Within r²SCAN, a Br substitutional on O (Br_O) in β-Ga2O3 (charge state +1, on the three-coordinate oxygen site next to two octahedrally coordinated gallium atoms) is found to have a nearest-neighbor Br–Ga distance of 2.41 Å, a Br–Ga stretching force constant for the nearest Ga atom of 5.2 eV/Å², a Br–Ga distance (2nd to 3rd nearest Ga atoms) of 2.45 Å and a k_stretch(Br–Ga) for the 2nd–3rd closest Ga atoms to Br of 4.5 eV/Å².